Simulation summary

We ran r²SCAN+rVV10 on Rb2AmCl5 (Pnma) and found that its ΔE_f is -2.42 eV atom⁻¹.
When YMo2SiC (Cmcm) is calculated with r²SCAN, the Y 4d contribution to N(E_F) in states per eV per Y atom is 0.30, the Mo 4d contribution to N(E_F) in states per eV per Mo atom is 0.73, the Si 3p contribution to N(E_F) in states per eV per Si atom is 0.14 and the C 2p contribution to N(E_F) in states per eV per C atom is 0.17.
When BaTi2O5 (Pnma) is calculated with r²SCAN, the stiffness coefficient c44 is 80.6 GPa, the stiffness coefficient c55 is 53.9 GPa and the stiffness coefficient c66 is 71.1 GPa.
We ran r²SCAN on Ni3Pd12Cu (P4/mmm) and found that its total magnetic moment per atom is 0.41 μB/atom.
When Ca3V2Cu2P4 (P-3m1) is calculated with r²SCAN, the cell volume per atom is 18.4 Å³ per atom.
We ran r²SCAN on ZrPt9In2 (P4/mmm) and found that its interband ε_2 averaged over 800–2500 nm is 32.
When HfTiMo14 (Cmmm) is calculated with r²SCAN, the mean Bader charge on hafnium atoms is 1.11 e, the mean Bader charge on titanium atoms is 1.20 e and the mean Bader charge on molybdenum atoms is -0.17 e.
When Ti4InSn (C2/m) is calculated with r²SCAN, the electronic density of states at the Fermi level N(E_F) is 0.64 per eV per atom.
When Ba2IrAuGe (P4/nmm) is calculated with r²SCAN, the interband imaginary permittivity ε″ at 3 eV is 7.8 and the interband imaginary permittivity ε″ at 5 eV is 6.9.
We ran r²SCAN on Ce2Co3Si5 (Ibam) and found that its cerium 5d occupation number per atom is 2.7, its barycentre of the filled part of the Ce 5d band referenced to the Fermi energy is -3.12 eV, its cerium 4f occupation number per atom is 1.0, its barycentre of the filled part of the Ce 4f band referenced to the Fermi energy is -0.93 eV, its cobalt 3d occupation number per atom is 8.0 and its barycentre of the filled part of the Co 3d band referenced to the Fermi energy is -1.92 eV.
We ran r²SCAN+U on Fr2KMo3F12 (R-3m) and found that its Mo spin moment magnitude (with SOC) is 1.69 Bohr magnetons and its net spin magnetisation including spin-orbit coupling is 3.00 μB per formula unit.
We ran r²SCAN+U on NiMnP2O7 (C2) and found that its nickel 3d occupation number per atom is 8.2, its centre of gravity of the occupied Ni 3d states with respect to the top of the valence band is -3.11 eV, its manganese 3d occupation number per atom is 5.2, its centre of gravity of the occupied Mn 3d states with respect to the top of the valence band is -2.13 eV, its phosphorus 3p occupation number per atom is 1.1 and its centre of gravity of the occupied P 3p states with respect to the top of the valence band is -6.64 eV.
When Na2NiCoF6 (P2_1/c) is calculated with r²SCAN+U, the mean atomic spin moment of nickel including its induced spin density is 2 Bohr magnetons and the mean atomic spin moment of cobalt including its induced spin density is 3 Bohr magnetons.
We ran r²SCAN+rVV10 on Cs4HfS4 (I-42m) and found that its hole effective mass in the ab plane is 4.4 m0 and its c-axis hole mass m_h,c is 2.0 m0.
When ScHf2Co3 (P4/mmm) is calculated with r²SCAN, the absorption cross section per unit volume of a small sphere in water from 400 to 700 nm is 10 μm²/μm³ and the absorption cross section per unit volume of a small sphere in water from 700 to 1350 nm is 8.0 μm²/μm³.
When LaPt2Zn2 (I4/mmm) is calculated with r²SCAN, the bulk modulus is 117 GPa.
We ran r²SCAN on Li3Ce3PuS8 (R-3m) and found that its saturation magnetisation μ_0M_s is 0.23 T and its spin polarization ratio at the Fermi level is 100 %.
We ran r²SCAN on YAg3Al2 (Cmcm) and found that its ⟨V_Bader⟩(Y) is 17.6 Å3, its ⟨V_Bader⟩(Ag) is 24.9 Å3 and its ⟨V_Bader⟩(Al) is 12.0 Å3.
We ran r²SCAN+rVV10 on Cs2Ce2NpS6 (C2/m) and found that its ΔE_f is -2.05 eV atom⁻¹.
When ScMgPdSn (F-43m) is calculated with r²SCAN, the position of the reflectivity dip is 520 nm and the reflectivity at the bottom of the spectral dip is 33 %.
When CePtIn (P-62m) is calculated with r²SCAN, the saturation magnetisation μ_0M_s is 0.17 T and the spin polarization ratio at the Fermi level is 45 %.
When NaTlPu2Cl8 (P2/m) is calculated with r²SCAN+rVV10, the ΔE_f is -2.16 eV atom⁻¹.
We ran r²SCAN on BaSrPd3P3 (Immm) and found that its resistivity–mean free path product along the worst axis is 70.2 ×10⁻¹⁶ Ω m².
We ran r²SCAN on Ca4AgAu2 (Cm) and found that its cell volume per atom is 28.7 Å³ per atom.
We ran r²SCAN on La4CoAu2 (C2/m) and found that its hyperbolic bandwidth is 0.00 eV and its interband ε_2 averaged over 800–2500 nm is 42.
We ran r²SCAN+rVV10 on Cs3NpBr6 (P2_1/c) and found that its Np magnetic moment is 3.76 Bohr magnetons.
We ran HSE on SrYScTe4 (P2/m) and found that its calculated electronic band gap is 1.02 eV.
When Li3Ni3IO8 (R-3m) is calculated with r²SCAN+U, the hole effective mass in the ab plane is 5.0 m0.
We ran r²SCAN on SrRh2Cu (R3m) and found that its ω_p is 3.72 eV, its √⟨v_F²⟩ is 3.93 ×10⁵ m/s, its ρ·λ is 16.1 ×10⁻¹⁶ Ω m², its lowest Drude plasma frequency is 1.91 eV, its largest principal value of ω_p is 4.35 eV and its resistivity scaling figure of merit ρλ for the best axis is 11.3 ×10⁻¹⁶ Ω m².
We ran r²SCAN+rVV10 on BaLaInSe4 (P2_1/m) and found that its barium 5p occupation number per atom is 6.0, its centre of gravity of the occupied Ba 5p states with respect to the top of the valence band is -13.05 eV, its lanthanum 5d occupation number per atom is 1.7, its lanthanum 4f occupation number per atom is 0.2, its centre of gravity of the occupied La 4f states with respect to the top of the valence band is -1.45 eV and its indium 5s occupation number per atom is 1.0.
We ran r²SCAN on Pd8CuAl2 (C2/m) and found that its 450 nm reflectance is 55 %, its 550 nm reflectance is 59 %, its 633 nm reflectance is 63 % and its 650 nm reflectance is 63 %.
When Magnéli phase Ti5O9 is calculated with r²SCAN+U, the bulk modulus is 187 GPa.